{"compound": "ordered SnTe0.25S0.75Se", "space_group": "No. 156", "system": "nanosheet, 2 layers thick", "method": "PBE+D3(BJ)", "IP [eV]": 5.83}
{"compound": "Sn2CGe", "space_group": "P3m1", "system": "(11-20) surface, 7.9 Å film", "method": "SCAN", "IP [eV]": 4.61}
{"compound": "(100)-oriented Bi2Se3 surface", "space_group": "No. 62", "system": "11.6 Å thick", "method": "PBEsol+D3", "IP [eV]": 5.28}
{"compound": "GeSi3", "space_group": "R3m", "system": "(11-20) surface, 7.8 Å film, hydrogen-capped", "method": "BLYP", "IP [eV]": 4.48}
{"compound": "(11-20)-oriented Cd2PI surface", "space_group": "No. 156", "system": "8.7 Å thick", "method": "HSE06@PBE", "IP [eV]": 5.73}
{"compound": "ZrSSe", "space_group": "P-3m1", "system": "sheet, 4 layers", "method": "rSCAN", "IP [eV]": 6.10}
{"compound": "ReVSeS3", "system": "nanosheet", "method": "HSE", "remark": "doubtful", "IP [eV]": 5.74}
{"compound": "(11-20)-oriented HgCd2S2Te surface", "space_group": "No. 156", "system": "8.6 Å thick", "method": "GGA-PBE", "IP [eV]": 5.38}
{"compound": "(11-20)-oriented ordered Hg0.5Cd0.5S0.5Te0.5 surface", "space_group": "No. 156", "system": "4.4 Å thick", "method": "GGA-PBEsol", "IP [eV]": 5.55}
{"compound": "(10-10)-oriented 2H-CuGaO2 surface", "system": "7.9 Å thick", "method": "HSE06+D3(BJ)", "IP [eV]": 5.78}
{"compound": "GaSe", "system": "nanosheet, at an in-plane biaxial strain of -0.8%", "method": "LDA", "IP [eV]": 5.95}
{"compound": "(11-20)-oriented ordered Sn0.25Si0.75 surface", "space_group": "No. 160", "system": "hydrogen-terminated film, 12.2 Å thick", "method": "r²SCAN", "IP [eV]": 4.64}
{"compound": "(11-20)-oriented CuPt-ordered GaP0.5As0.5 surface", "space_group": "No. 160", "system": "3.9 Å thick", "method": "HSE06@PBE", "IP [eV]": 5.79}
{"compound": "(001)-oriented Bi2Li9Sb surface", "space_group": "No. 71", "system": "14.0 Å thick", "method": "r²SCAN", "IP [eV]": 3.99}
{"compound": "(010)-oriented ordered Hf0.5Zr0.5O2 surface", "space_group": "No. 11", "system": "3.6 Å thick", "method": "GGA-PBEsol", "IP [eV]": 6.14}
{"compound": "(010)-oriented AlGa2PAs2 surface", "space_group": "No. 8", "system": "4.0 Å thick", "method": "PBEsol+D3(BJ)", "IP [eV]": 5.54}
{"compound": "In2Ga4SeS5", "system": "Cd substituting for Ga (site 1 of 4) in a sheet, 1 in 12", "method": "HSE03", "remark": "doubtful", "IP [eV]": 6.41}
{"compound": "(001)-oriented AlGaInN3 surface", "space_group": "No. 4", "system": "9.8 Å thick", "method": "GGA-PBEsol", "IP [eV]": 6.15}
{"compound": "Sn2S3Se", "space_group": "Pmc21", "system": "sheet, 2 layers", "method": "PBE+D3", "remark": "doubtful", "IP [eV]": 6.09}
{"compound": "(11-20)-oriented Zn3SSe2 surface", "space_group": "No. 156", "system": "4.0 Å thick", "method": "PBE+D4", "IP [eV]": 5.92}
{"compound": "(100)-oriented ordered In0.4Ga0.6Sb surface", "space_group": "No. 44", "system": "4.4 Å thick", "method": "GGA-PBEsol", "IP [eV]": 4.85}
{"compound": "(100)-oriented AlGa2As3 surface", "space_group": "No. 44", "system": "8.1 Å thick", "method": "HSE06@PBE", "IP [eV]": 5.47}
{"compound": "(11-20)-oriented wurtzite InN surface", "system": "3.5 Å thick", "method": "PW91", "IP [eV]": 5.55}
{"compound": "monoclinic HfO2", "space_group": "P21/c", "system": "(010) surface, 10.4 Å film", "method": "LDA", "IP [eV]": 4.01}